With r²SCAN, we obtain for Mg5Ir [C2/m, No. 12] a Fermi-level DOS including spin-orbit effects of 0.30 per eV per atom and a cohesive energy including spin-orbit coupling of 2.66 eV atom⁻¹.

With r²SCAN, we obtain for Zr3RhPt2Al3 [P-62m, No. 189] a R(450 nm) of 50 %, a R(550 nm) of 55 %, a R(633 nm) of 58 % and a R(650 nm) of 57 %.

With r²SCAN, we obtain for Hf2Pt [I4/mmm, No. 139] a 11 component of the elastic stiffness tensor in Voigt notation of 265 GPa, a 12 component of the elastic stiffness tensor in Voigt notation of 114 GPa, a 13 component of the elastic stiffness tensor in Voigt notation of 133 GPa, a 33 component of the elastic stiffness tensor in Voigt notation of 179 GPa, a 44 component of the elastic stiffness tensor in Voigt notation of 84.6 GPa and a 66 component of the elastic stiffness tensor in Voigt notation of 73.0 GPa.

Calculations on Mg6Pd5Cu [Immm, No. 71] with r²SCAN yield an optical absorption per unit volume of a small spherical particle in water between 400 and 700 nm of 31 μm²/μm³ and an optical absorption per unit volume of a small spherical particle in water between 700 and 1350 nm of 1.7 μm²/μm³.